Computed values

crystal & functional & bulk modulus [GPa] \\
\hline
CsCl-type IrAl & r2SCAN & 252 \\